Task: estimate the DFT (r2SCAN) result for ordered GeSe0.75S0.25 in Pmn2_1, no. 31.
Answer: minimum Ge–S interatomic distance 2.42 Å and minimum Ge–Se interatomic distance 2.57 Å

Q: What does DFT (r2SCAN) give for a LaNi2Al5(011) slab in Immm, no. 71 (top layer Al, then Ni)?
A: The work function is 4.4 eV.

Q: What does DFT (r2SCAN) give for a CaPtIn2(010) slab in Cmcm, no. 63 (top layer Ca, then 2 In)?
A: The tensile surface stress τ averaged over in-plane directions is 0.4 N/m.

Q: What does DD-RSH-CAM give for a N atom occupying a S lattice site (N_S) in stannite Cu2BeSnS4?
A: The (0/-1) CTL above the VBM is 1.13 eV and the (0/-1) CTL below the CBM is 0.40 eV.

Q: What does DFT (r2SCAN) give for the (100) surface of Ta2C in Pnma (ending in Ta over C)?
A: The tensile surface stress τ averaged over in-plane directions is 2.3 N/m.

Q: What does r²SCAN with HSE06 band edges give for a Nd atom occupying a Ga lattice site (Nd_Ga) in ordered Ga0.25Al0.75N in P-43m, no. 215?
A: The photoluminescence linewidth at room temperature for recombination of a conduction-band electron with the defect in charge state +1 is 0.54 eV.

Q: What does r²SCAN with HSE06 band edges give for the In vacancy (V_In) in ordered AgIn0.5Ga0.5S2 in I-4, no. 82 (in the growth that favours it most) (remark: further charges may be stable)?
A: The defect formation energy ΔH_D,q (q = +3, E_F = E_V) is 1.58 eV, the defect formation energy ΔH_D,q (q = +2, E_F = E_V) is 1.62 eV, the defect formation energy ΔH_D,q (q = +1, E_F = E_V) is 1.77 eV, the defect formation energy ΔH_D,q (q = 0, E_F = E_V) is 2.92 eV, the defect formation energy ΔH_D,q (q = -2, E_F = E_V) is 4.44 eV and the defect formation energy ΔH_D,q (q = -3, E_F = E_V) is 5.99 eV.

Q: What does DFT (r2SCAN) give for the (20-1) surface of Sb2O5 in C2/c (ending in O (out of 3 O) over half a plane of Sb, O, 2 O (out of 3 O) and O, from the bulk band edges) (remark: The electron affinity lies outside the usual range, so it may be wrong)?
A: The ionisation energy is 10.5 eV.

Task: estimate the DFT (r2SCAN) result for the (100) surface of Mg2Ge3O8 in C2/m (ending in Mg over 4 O, from the bulk band edges).
Answer: ionisation energy 5.7 eV

Task: estimate the r²SCAN+U result for a random solid solution of GdV0.5Ti0.5O3 in Pnma, no. 62.
Answer: mean absolute spin magnetic moment within Gd atomic spheres 6.82 μB, mean absolute spin magnetic moment within Ti atomic spheres 0.26 μB and mean absolute spin magnetic moment within V atomic spheres 1.90 μB

Task: estimate the hybrid DFT (HSE06) result for a Ga–Y defect pair (Ga_Zr–Y_Zr) in baddeleyite (zirconium dioxide) (remark: the host may rearrange around Ga_Zr–Y_Zr(0)).
Answer: (0/-2) CTL above the VBM 1.45 eV and (0/-2) CTL below the CBM 3.76 eV

Task: estimate the r²SCAN with HSE06 band edges result for a Mg atom occupying an Al lattice site (Mg_Al) in AgCd2AlO4 in I-42m, no. 121 (remark: further charges may be stable).
Answer: (0/-1) CTL above the VBM 0.95 eV and (0/-1) CTL below the CBM 0.41 eV

Task: estimate the hybrid DFT (HSE06) result for an As atom occupying a Ga lattice site (As_Ga) in monoclinic gallium(III) oxide (site 4i at 0.34 0 0.19) (remark: further charges may be stable).
Answer: (+2/0) CTL above the VBM 2.91 eV and (+2/0) CTL below the CBM 1.30 eV

Task: estimate the hybrid DFT (HSE06) result for a SrCuSF(102) slab in P4/nmm, no. 129 (top layer CuF, then SrS, from the bulk band edges).
Answer: ionisation energy 4.2 eV

Q: What does r²SCAN+rVV10 with HSE06 band edges give for a P atom occupying a Si lattice site (P_Si) in ordered SiSe1.5S0.5 in Cm, no. 8?
A: The (+1/0) CTL above the VBM is 1.38 eV, the (+1/0) CTL below the CBM is 1.51 eV, the (0/-1) CTL above the VBM is 1.90 eV and the (0/-1) CTL below the CBM is 0.99 eV.

Q: What does r²SCAN+U give for Fe5O8 in C2/m, no. 12?
A: The mean atomic volume is 11 Å^3/atom.